Computed values

RPBE//rev-vdW-DF2 run on dissociation of adsorbed CH3CH2CH2C into adsorbed CH3CH2CHC and H on the Al/Rh-terminated RhAl(110) surface finished: activation barrier from the adsorbed reactant = 0.81 eV
optB88-vdW//rev-vdW-DF2 run on reaction C2H6* → 2 CH3* on Si-terminated C54-TiSi2(111) (remark: the same calculation in rev-vdW-DF2 missed its lab check) finished: activation barrier from the adsorbed reactant = 2.59 eV, energy of the transition state relative to the gas-phase reactant = 2.32 eV
rev-vdW-DF2 run on the reaction PH2* → PH* + H* on Mo/N-terminated β-Mo2N(001) (remark: this method missed its lab check; the saddle is mainly another motion than the bond's breaking) finished: activation barrier from the adsorbed reactant = 0.03 eV
RPBE//rev-vdW-DF2 run on reaction Al(EtCp)(CH3)* → Al(EtCp)* + CH3* on Al/Ni-terminated NiAl(110) finished: activation barrier from the adsorbed reactant = 0.26 eV
r2SCAN+rVV10//rev-vdW-DF2 run on reaction Ti(CH3CH(CH3)O)4* → Ti(CH3CH(CH3)O)3(CH3C(CH3)O)* + H* on Al-terminated γ-TiAl(110) (remark: the same calculation in rev-vdW-DF2 missed its lab check; the slab's lower magnetic state isn't used) finished: activation barrier from the adsorbed reactant = 1.73 eV, energy of the transition state relative to the gas-phase reactant = -1.87 eV
optB88-vdW//rev-vdW-DF2 run on the reaction H2* → 2 H* on Al-terminated θ-CuAl2(001) precovered with 9.6 Cl per nm², 1.46 nm² cell (remark: the same calculation in rev-vdW-DF2 missed its lab check on clean surfaces' barriers; the surface itself rearranges; the layer has a lower arrangement that the search missed; the saddle has no imaginary mode on a rigid slab; may include a further rebuilding of the surface; DFT didn't follow the whole path) finished: activation barrier from the adsorbed reactant = 1.23 eV, reverse activation barrier from the separately adsorbed products = 1.65 eV
RPBE//rev-vdW-DF2 run on reaction RuO(EtCp)* → Ru(EtCp)* + O* on Ru(10-15) finished: activation barrier from the adsorbed reactant = 0.26 eV
rev-vdW-DF2 run on CH2NH2_ad → CH2NH_ad + H_ad on δ-Ni2Si (100) (Ni-terminated, axes b < a < c) (remark: this method missed its lab check) finished: activation barrier from the adsorbed reactant = 1.10 eV
optB88-vdW//rev-vdW-DF2 run on dissociation of adsorbed CH2NCHC into adsorbed CHNCHC and H on the Co/Si-terminated CoSi(100) surface (remark: the same calculation in rev-vdW-DF2 missed its lab check) finished: activation barrier from the adsorbed reactant = 0.80 eV
RPBE//rev-vdW-DF2 run on the reaction CH3CH* → CH3* + CH* on Al/Ir-terminated IrAl(110) finished: activation barrier from the adsorbed reactant = 1.32 eV
r2SCAN+rVV10//rev-vdW-DF2 run on reaction Ta(HN(CH3)2)(N(CH3)2)(NH2)* → Ta(N(CH3)2)(NH2)* + HN(CH3)2* on N-terminated ε-TaN(10-11) (remark: the same calculation in rev-vdW-DF2 missed its lab check) finished: activation barrier from the adsorbed reactant = 0.81 eV
RPBE//rev-vdW-DF2 run on the reaction Ti(NH2)Cl3* → Ti(HCl)(NH)Cl2* on N/Ti-terminated TiN(100) finished: activation barrier from the adsorbed reactant = 2.36 eV
rev-vdW-DF2 run on reaction SiH2I2* → SiHI2* + H* on Si-terminated CoSi2(111) precovered with 4.0 (Cp) per nm², simulation cell of 1.49 nm² in the surface plane (remark: this method missed its lab check on clean surfaces' barriers) finished: activation barrier from the adsorbed reactant = 0.92 eV, energy of the transition state relative to the gas-phase reactant = 0.37 eV
optB88-vdW//rev-vdW-DF2 run on surface reaction CH3C(N)NC(CH2)CH2_ads → CH2C(CH2)N_ads + CH3CN_ads over Cu(111) (remark: the same calculation in rev-vdW-DF2 missed its lab check) finished: activation barrier from the adsorbed reactant = 1.26 eV
RPBE//rev-vdW-DF2 run on HCOOH(a) → COOH(a) + H(a) on the Mo(110) surface with a preadsorbed oxygen density of 10.7 atoms/nm², simulation cell of 1.12 nm² in the surface plane (remark: the layer rearranges into a lower form than its reference; the layer has a lower arrangement that the search missed; the barrier may be far too high, as the path may not begin at the reactant's lowest pose; counts from the reactant's rearranged layer; the top may be too high, as its layer is in a higher form than the reactant's) finished: activation barrier from the adsorbed reactant = 0.79 eV, reverse activation barrier from the separately adsorbed products = 1.40 eV
rev-vdW-DF2 run on dissociation of adsorbed Al(CH3)2Cl into Al(CH3)2* and Cl* on Al-terminated RuAl(100) (remark: this method missed its lab check) finished: activation barrier from the adsorbed reactant = 0.54 eV, energy of the transition state relative to the gas-phase reactant = -1.24 eV
RPBE//rev-vdW-DF2 run on CH3C* → CH3* + C* on Rh(211) finished: activation barrier from the adsorbed reactant = 1.48 eV
rev-vdW-DF2 run on reaction MoCp2* → Mo(cyclo[CCHCHCHCH])(Cp)* + H* on Si-terminated Mo3Si(110) (remark: this method missed its lab check) finished: activation barrier from the adsorbed reactant = 0.41 eV
RPBE//rev-vdW-DF2 run on dissociation of adsorbed Si2 into 2 adsorbed Si atoms on Al/Sc-terminated Al3Sc(111) (remark: the saddle has no imaginary mode on a rigid slab; the barrier may be too low, as DFT didn't follow the whole path) finished: activation barrier from the adsorbed reactant = 0.05 eV
RPBE//rev-vdW-DF2 run on reaction Al(acac)(CH3)2* → Al(acac)(CH3)* + CH3* on Al/Co-terminated CoAl(110), acac: acetylacetonate (remark: the program warned about an electronic state; the reactant is unbound in this method, so this means little) finished: activation barrier from the adsorbed reactant = 0.19 eV
optB88-vdW//rev-vdW-DF2 run on dissociation of CHCHC* into CCHC* and H* on the Si-terminated TiSi(210) surface (lattice parameters b < c < a) (remark: the same calculation in rev-vdW-DF2 missed its lab check) finished: activation barrier from the adsorbed reactant = 1.19 eV
optB88-vdW//rev-vdW-DF2 run on loss of one F atom from adsorbed SiF3CH3 to the surface, forming SiF2CH3* and F*, on Si-terminated MoSi2(112) in the tetragonal phase (remark: the same calculation in rev-vdW-DF2 missed its lab check) finished: activation barrier from the adsorbed reactant = 1.04 eV, energy of the transition state relative to the gas-phase reactant = 0.66 eV
r2SCAN+rVV10//rev-vdW-DF2 run on surface reaction SiF(CH3)2_ads → SiFCH3_ads + CH3_ads over Ir(111) (remark: the same calculation in rev-vdW-DF2 missed its lab check) finished: activation barrier from the adsorbed reactant = 0.20 eV
rev-vdW-DF2 run on Ni(CO)3* fragmentation step giving Ni(CO)2* + CO* on a NiSi(111) slab with an Ni/Si mixed termination (remark: this method missed its lab check) finished: activation barrier from the adsorbed reactant = 0.00 eV
RPBE//rev-vdW-DF2 run on bond scission step SiHN(C(CH3)(NCH3))(CH3)* → SiN(C(CH3)(NCH3))(CH3)* + H* on the Si termination of NiSi2(111) finished: activation barrier from the adsorbed reactant = 0.23 eV
RPBE//rev-vdW-DF2 run on Ti(CH3)I3(ads) → TiI3(ads) + CH3(ads) on Al3Ti(110) with Al termination finished: activation barrier from the adsorbed reactant = 0.30 eV
rev-vdW-DF2 run on COOH* dissociation to CO2* + H* at the (0001) surface of cobalt (remark: this method missed its lab check) finished: activation barrier from the adsorbed reactant = 0.99 eV
r2SCAN+rVV10//rev-vdW-DF2 run on cleavage of SiF3N(CH3)2* into N(CH3)2* and SiF3* on MnP-type RhSi(011) terminated by Si (axis convention b < a < c) (remark: the same calculation in rev-vdW-DF2 missed its lab check) finished: activation barrier from the adsorbed reactant = 0.20 eV, energy of the transition state relative to the gas-phase reactant = -0.90 eV
rev-vdW-DF2 run on the reaction Hf(N(CH3)2)N* → Hf(N(CH3)2)* + N* on Hf/N-terminated HfN(100) (remark: this method missed its lab check; the program warned about an electronic state; the saddle has no imaginary mode on a rigid slab; the top lies below the separated reactants or products) finished: activation barrier from the adsorbed reactant = 2.67 eV
optB88-vdW//rev-vdW-DF2 run on dissociation of adsorbed CH3CH2CH2 into CH3CHCH2* and H* on Si-terminated NbSi2(10-12) (remark: the same calculation in rev-vdW-DF2 missed its lab check) finished: activation barrier from the adsorbed reactant = 1.50 eV
r2SCAN+rVV10//rev-vdW-DF2 run on *CH3NH → *CH3 + *NH on the Si-terminated (112) facet of tetragonal-phase WSi2 (remark: the same calculation in rev-vdW-DF2 missed its lab check; the surface itself rearranges) finished: activation barrier from the adsorbed reactant = 2.49 eV
optB88-vdW//rev-vdW-DF2 run on *BHN(C(CH3)(NCH3))(CH3) → *BN(C(CH3)(NCH3))(CH3) + *H over Ni(111) (remark: the same calculation in rev-vdW-DF2 missed its lab check) finished: activation barrier from the adsorbed reactant = 0.10 eV